DFT-r2SCAN run on a-InZnO (In:Zn = 1:1), In atom (neighbours O at 2.07, 2.08, 2.12, 2.14 and 2.18 Å; nearest metal Zn at 3.00 Å; 4.43 Å from the defect) at an O vacancy holding one H (charge 0; as H on metal; the missing O was bonded to 2 In and 1 Zn; nearest metals Zn at 1.9 Å, In at 2.1 Å, In at 2.9 Å, In at 3.2 Å and In at 3.4 Å) (remark: not checked against measurements; a learned potential made the glass; it may ionize in a larger cell; this method's Ga and In couplings were 30 to 70% too small in two measured radicals; the isotropic part lacks core polarization; this form is never the stable one in HSE06) finished: isotropic hyperfine interaction with the indium-115 nucleus = 133 MHz, ¹¹⁵In hyperfine interaction along the principal axis of weakest coupling = 130 MHz, A_mid(¹¹⁵In) (hyperfine principal value of intermediate magnitude) = 130 MHz, largest-magnitude principal value of the ¹¹⁵In hyperfine tensor = 139 MHz